At the PBEsol level, CuZn2GaS4 [I-42m] (-1% uniaxial strain along [001]) (remark: doubtful) shows a static dielectric constant κ of 9.8.
At the PBEsol level, bütschliite K2CaC2O6 (-2% biaxial strain parallel to (10-10)) shows a static dielectric constant κ of 6.8.
According to PBE, hcp Sc [P63/mmc] has a ρ0 × λ (∥ c) of 5.241 10⁻¹⁶ Ω m².
At the PET-OMat-S (machine-learned potential) level, Ti7Nb2 [P-6m2] shows a lowest Γ-point phonon frequency excluding acoustic modes (imaginary reported as negative) of -88.95 cm⁻¹.
At the MACE-MPA-0 (machine-learned potential) level, Fe3CoPd4Ni4 [Pmm2] (-1.6% biaxial strain in the (001) plane) shows an E_strain of 5.520 meV/atom and a mean in-plane stress (negative in compression) of -4.454 GPa.
At the PBEsol level, Li1 O6 Sb1 W1 [Imma] shows an electron band mass of 1.03 m0.
According to r2SCAN, wurtzite GaP (+2.4% uniaxial strain parallel to [11-20]) has a static dielectric constant κ of 11.3. As measured, unstrained GaP (zincblende, F-43m) has a static permittivity of 11.1 (300 K).
According to PET-OMat-S+D3(BJ) (machine-learned potential), Sb1 Sc1 Se2 Te1 [R3m] has a bulk modulus K of 45 GPa.
According to PBEsol, B4 Rh5 [P63/mmc] (-1% uniaxial strain parallel to [11-20]) has an a-axis lattice constant of 3.309 angstrom, a c lattice constant of 20.23 angstrom, a crystal density of 9.712 g/cm3, an average distance from each atom to its closest neighbor of 2.112 angstrom, a smallest first-neighbour distance of rhodium of 2.061 angstrom and a longest Rh bond length in the first coordination shell of 2.285 angstrom. Experiment gives unstrained B4 Rh5 (hexagonal, P63/mmc) a = 3.306, c = 20.394 Å and a density of 9.6 g/cm³ (theoretical density).
According to revTPSS, N1 Zr1 [P63/mmc] (remark: doubtful: it includes the strain energy of another functional's geometry) has a formation energy from the elements of -1.82 eV/atom. When N1 Zr1 (Fm-3m) is measured, the formation enthalpy is -368.4 kJ/mol (298 K).
At the rVV10 level, Al1 Ga1 [P4/mmm] shows a lowest Γ-point phonon frequency excluding acoustic modes (imaginary reported as negative) of 119.0 cm⁻¹.
According to HSE06, tetragonal PbTiO3 [P4mm] (+3% uniaxial strain along [100]) has a calculated minimum direct energy gap of 3.874 eV.
At the PBEsol level, 4H-SiC (-1.5% biaxial strain parallel to (0001)) shows an E_strain of 9.059 meV/atom and a mean in-plane stress (negative in compression) of -9.537 GPa.
At the PBE+D3(BJ) level, Cd2 Cl3 P3 Ti2 [C2/m] (P = 4.5 GPa) shows a volume of 18.5 Å³ per atom.
At the PBE+D3(BJ) level, F2 K4 Se2 Sr1 [P4/mmm] (+2.4% [001] uniaxial strain, lateral dimensions fixed) shows an E_strain of -0.034 meV/atom and a longitudinal stress in uniaxial tension (+) or compression (−) of 0.085 GPa.
According to PBE, rock-salt RbCl has a mean high-frequency relative permittivity of 2.282, a long-wavelength refractive index n∞ averaged over polarisation directions of 1.510 and a birefringence (ne − no) of 0.000. Experimentally, it has an electronic permittivity of 2.19 and a refractive index of 1.49 (rocksalt, single crystal).